PET-MAD-S 1.6+D3(BJ) (machine-learned potential) run on ordered Hf0.5Ti0.5AsBr, nanosheet, biaxially strained in plane by +1% finished: energy relative to the unstrained cell = 1.842 meV/atom, mean in-plane stress, positive in tension = 0.732 N/m
DFT (PBE) run on InSe, sheet, +2% biaxial strain in its plane finished: energy relative to the unstrained cell = 5.307 meV/atom, mean in-plane stress, positive in tension = 1.151 N/m
DFT (PBEsol) run on K3NbO8 (I-42m), biaxial ε∥ = +2%, (110) plane finished: energy relative to the unstrained cell = 0.969 meV/atom, mean in-plane stress, positive in tension = 0.783 GPa
rigid-ion Morse (force field) run on ordered Mg0.5Zn0.5O (Cm), -3% [100] uniaxial strain finished: energy relative to the unstrained cell = 2.412 meV/atom, uniaxial stress, positive in tension = -1.867 GPa
PET-MAD-S 1.6+D3(BJ) (machine-learned potential) run on Ba3Sn2TiO9 (P4/mmm), +0.8% biaxial strain in the (100) plane finished: energy relative to the unstrained cell = 1.856 meV/atom, mean in-plane stress, positive in tension = 2.667 GPa
DFT (PBEsol) run on chalcopyrite CuInSe2 (I-42d), biaxial ε∥ = +0.75%, (001) plane finished: energy relative to the unstrained cell = 0.455 meV/atom, mean in-plane stress, positive in tension = 0.448 GPa
MACE-MPA-0+D3(BJ) (machine-learned potential) run on ScPb2NbO6 (Pmm2), +0.5% [010] uniaxial strain finished: energy relative to the unstrained cell = 0.184 meV/atom, uniaxial stress, positive in tension = 0.834 GPa
rev-vdW-DF2 run on ordered MoS0.5Te1.5 (P3m1), +2% biaxial strain in (0001), no Poisson relaxation (remark: doubtful) finished: energy relative to the unstrained cell = 9.453 meV/atom
DFT (PBEsol) run on Cd3Hg3S4Se2 (Cm), -1.6% [100] uniaxial strain finished: energy relative to the unstrained cell = 0.944 meV/atom, uniaxial stress, positive in tension = -0.704 GPa
PET-MAD-S 1.6 (machine-learned potential) run on Mg2BVO6 (R3), -3% [11-20] uniaxial strain finished: energy relative to the unstrained cell = 7.080 meV/atom, uniaxial stress, positive in tension = -8.076 GPa
MACE-MPA-0 (machine-learned potential) run on GaAl3O6 (R3), -3% uniaxial strain along [0001] finished: energy relative to the unstrained cell = 9.097 meV/atom, uniaxial stress, positive in tension = -10.53 GPa
MACE-MPA-0 (machine-learned potential) run on TiNI, sheet, +4% uniaxial strain along a shortest lattice vector, other dimensions held finished: energy relative to the unstrained cell = 11.68 meV/atom, uniaxial stress, positive in tension = 3.924 N/m